DFT results

transition-state theory on rev-vdW-DF2//r²SCAN+rVV10 (no better than guessing on published processes) gives the initial uptake of MoCl5 after the inhibitor p-toluidine (100 Pa; a full layer wherever it stays) on W(110) (bare) against a-Si3N4 terminated by NH2 at 4.3 per nm² and NH at 4.3 per nm² (precursor pressure at the surface 10 Pa) (remark: this method missed its lab check on sticking probabilities; first steps on ideal surfaces, not a film's selectivity; one patch of a glass that a learned potential made; the slab has a lower form; this approach missed its lab check on selectivity; uptake on Si3N4 may be too high; uptake on W(110) may be too high) a log10[uptake rate on W(110) / uptake rate on Si3N4] at 250 °C of 0.0 and a log10[uptake rate on W(110) / uptake rate on Si3N4] at 400 °C of 0.5.